[PBEsol] Cu2ZnCdV2O8 in C2/m, monoclinic, +3% (001) biaxial strain: energy relative to the unstrained cell = 9.585 meV/atom, mean in-plane stress, positive in tension = 4.420 GPa
[HISS] Cd2Mg3S2Te3 in R3m, rhombohedral: calculated band gap = 1.83 eV
[r²SCAN+rVV10] MoSSe in Pmn21: lowest optical phonon at the zone centre (negative if imaginary) = 23.30 cm⁻¹
[r²SCAN] BaSrH3I in C2/m, monoclinic, constrained to the BaSrH3Br lattice: calculated band gap = 2.61 eV